We ran HSE06 on monoclinic Cs₃TmY₂Te₆ (No. 12) (remark: 4f levels left out) and found that its calculated least direct gap is 2.59 eV, its calculated band gap with spin-orbit coupling is 1.65 eV and its calculated least direct gap with spin-orbit coupling is 2.45 eV.

We ran HSE06 on orthorhombic La₃NS₃ (No. 62) and found that its calculated least direct gap is 2.17 eV and its calculated band gap with spin-orbit coupling is 2.14 eV.

We ran HSE06 on monoclinic CaGa₄O₇ (No. 15) and found that its calculated least direct gap is 4.48 eV and its calculated band gap with spin-orbit coupling is 4.48 eV.

When triclinic PdAm(IO₃)₄ (No. 1) is calculated with r2SCAN, the calculated least direct gap is 0.14 eV and the calculated band gap with spin-orbit coupling is 0.15 eV.

We ran HSE06 on Bi2ZnTiO6 (Amm2) and found that its calculated least direct gap is 4.11 eV, its calculated band gap with spin-orbit coupling is 3.59 eV and its calculated least direct gap with spin-orbit coupling is 3.82 eV.

We ran GW (G0W0 from r2SCAN) on TlTbS2 (R-3m) (remark: 4f levels left out) and found that its calculated least direct gap is 3.71 eV, its quasiparticle weight at valence top is 0.78, its quasiparticle weight at conduction bottom is 0.81, its calculated band gap with spin-orbit coupling is 2.51 eV and its calculated least direct gap with spin-orbit coupling is 3.66 eV.

We ran HSE06 on C5H10Cl2O2 (Cc) and found that its calculated least direct gap is 7.22 eV and its calculated band gap with spin-orbit coupling is 7.14 eV.

We ran HSE06 on rhombohedral BaMg(CO₃)₂ (barium magnesium carbonate) (No. 167) and found that its calculated least direct gap is 6.28 eV and its calculated band gap with spin-orbit coupling is 6.29 eV.

We ran HSE06 on Li2NbF6 (P-31m) and found that its calculated least direct gap is 2.34 eV.

When tetragonal Sr₂FeCrAsO₃ (No. 129) is calculated with HSE06, the calculated least direct gap is 1.29 eV.

We ran HSE06 on rhombohedral Cs₄CaZn₃F₁₂ (No. 166) and found that its calculated least direct gap is 7.66 eV and its calculated band gap with spin-orbit coupling is 7.64 eV.

When C12H36Cl2MoP4 (I-42m) is calculated with HSE06, the calculated least direct gap is 2.53 eV.

We ran HSE06 on trigonal BaSrVF₆ (No. 163) and found that its calculated least direct gap is 3.05 eV.

We ran HSE06 on trigonal CsTlGeF₆ (No. 149) and found that its calculated least direct gap is 6.12 eV, its calculated band gap with spin-orbit coupling is 5.66 eV and its calculated least direct gap with spin-orbit coupling is 5.90 eV.

When Sr(BF4)F (C2/c) is calculated with HSE06, the calculated least direct gap is 8.08 eV and the calculated band gap with spin-orbit coupling is 8.08 eV.

When rhombohedral KPbCo₂Br₈ (No. 148) is calculated with HSE06, the calculated least direct gap is 0.24 eV.